DFT results

alpha-SrSiO3 [C2/c], Mn substituting for Si (site 2 of 2), 1 in 6 | PBEsol+U (remark: doubtful) | calculated largest energy gap near the Fermi level 1.237 eV
intermetallic La3Al3TlSn2 [Cm] | PBEsol | near-Fermi-level density of states (DOS, window half-width ≈ 0.4 eV) 0.409 states/eV per atom | E_mix (ref. La3Tl4Sn2 and La3Al4Sn2, both C2/m) 22.35 meV/atom
tantalum tungsten nitride (TaW4N5) [Cm], neutral O at an interstitial site (O_i), 30 atoms/cell | HISS+SOC | near-Fermi-level density of states (DOS, window half-width ≈ 0.4 eV) 0.279 states/eV per atom
wurtzite ZnSe [P63mc], Fe substituting for Zn, 25% Fe | r²SCAN | unit cell dimension a 4.000 Å | cell parameter along the c axis 6.593 Å | average nearest-neighbor distance at the 4-coordinate dopant site 2.458 Å | ΔV_atom/V_atom 0.342 %
W5MoAl2 [P-4m2] | OFR2 | near-Fermi-level density of states (DOS, window half-width ≈ 0.4 eV) 0.408 states/eV per atom
Ti2PdAl8 [P4/mmm], neutral Ti-on-Pd antisite, 44-atom cell | r²SCAN | average nearest-neighbor outward relaxation at the defect site 0.025 Å | maximum change in position of a host atom 0.040 Å
intermetallic TiW3 [Fm-3m] | mBEEF (remark: doubtful: it includes the strain energy of another functional's geometry) | heat of formation -0.1 eV/atom
Pd7Cu5 [C2/m], (100) surface, 3.6 Å film | HSE12s | calculated energy gap 0.0 eV
Sr4Zn2SbP3 [Cm] | HSE06 | E_mix (ref. Sr2ZnSb2 and Sr2ZnP2, both Ibam) 25.39 meV/atom
intermetallic SrTiSn3 [P6_3/mmc], (11-20) face, 6.9 Å slab | vdW-DF-cx | near-Fermi-level density of states (DOS, window half-width ≈ 0.2 eV) 0.968 states/eV per atom
TiFeTe [F-43m], neutral Te-on-Ti antisite, 48-atom cell, from the pure elements | r²SCAN | E_f 3.7 eV
calcium lanthanum selenide (CaLa3Se4) [Pm-3m] | r2SCAN+D3(BJ)-ATM | near-Fermi-level density of states (DOS, window half-width ≈ 0.4 eV) 0.514 states/eV per atom
intermetallic MgHfZn [P4/nmm], (100) face, 8.0 Å slab | r²SCAN | average nearest-neighbor distance 2.807 Å | height difference between the highest and lowest nuclei in the film 6.729 Å | shortest interatomic distance d_min 2.704 Å
intermetallic Au5Cu2 [C2/c], (001) face, 3.6 Å slab | PBEsol | work function 4.9 eV
cobalt nickel selenide (CoNi2Se4) [C2/m], (010) face, 3.6 Å slab | PBEsol | near-Fermi-level density of states (DOS, window half-width ≈ 0.2 eV) 0.920 states/eV per atom
Pt5PdCu6 [P2/m], Ag substituting for Pt (next to 8 Cu and 4 Pt), 1 in 10 | PBEsol | near-Fermi-level density of states (DOS, window half-width ≈ 0.4 eV) 0.931 states/eV per atom
potassium gold chloride (K5AuCl4) [C2/m], (010) face, 8.9 Å slab | HSE06 | calculated lowest direct bandgap 3.812 eV
BaSbAs [P2_1/m], (010) face, 8.5 Å slab | r2SCAN+SOC | work function 3.4 eV
MgCd4S2Te3 [R3m], (11-20) face, 6.6 Å slab | r²SCAN | E_surf 0.3 J/m^2
BiAs2S4 [P1], Ge substituting for Bi (site 1 of 2), 1 in 4 | r²SCAN | substitutional energy 0.7 eV
Hf6NbC4N3 [Cm], neutral Hf vacancy (site 5 of 6), 42-atom cell | r²SCAN (remark: doubtful: the cells may differ in a second way, such as a distortion that only some of them made, so their differences needn't come from the stated change) | maximum change in position of a host atom 0.227 Å
intermetallic SrRhGa [P4/nmm], (100) face, 4.4 Å slab | HSE06 (remark: doubtful: it includes the strain energy of another functional's geometry) | E_surf 0.9 J/m^2
tantalum aluminum carbide (Ta3Al2C) [P4_132], Pb atom occupying an Al lattice site (PbAl), substituted fraction x = 1/8 | N12 (remark: doubtful) | substitutional energy 2.8 eV
Al2B4N5P [P1], S atom occupying a N lattice site (SN) (site 2 of 3), substituted fraction x = 1/15 | r2SCAN+D3(BJ) | total spin moment ms of the cell 1 μB | highest spin magnetic moment among all atomic sites 0.232 μB
AgAuS2 [C2/m], neutral Ag interstitial, 36-atom cell | N12 | calculated ε(lowest unoccupied) − ε(highest occupied) 0.000 eV
K2VBr6 [C2/m], (001) surface, 17.8 Å film | r²SCAN | electron affinity χ 5.5 eV
niobium sulfide (NbS2), nanosheet | r²SCAN | work function 5.4 eV
Cu6V2S4TeSe3 [Cm] | PBEsol (remark: doubtful) | electron effective mass 1.46 m₀
Ca4Bi4O8IBr2Cl [P1] | HSE06 (remark: doubtful: the cell and its end members may not have kept one structure) | E_mix (ref. Ca4Bi4O8IBr3 and Ca4Bi4O8ICl3, both Cm) 1.342 meV/atom
MgCd3Zn2S6 [P31m], (10-10) surface, 6.0 Å film | r2SCAN+D4 | electron affinity χ 3.6 eV
Pb3SnS2Se2 [Pmm2], neutral Pb vacancy (VPb) (site 2 of 3), vs. pure elements, 32 atoms/cell | GAM (remark: doubtful: it includes the strain energy of another functional's geometry) | E_f 1.4 eV
cadmium mercury selenide (Cd4HgSe5) [R3m], (11-20) face, 6.5 Å slab | HSE06 | calculated lowest direct bandgap 2.098 eV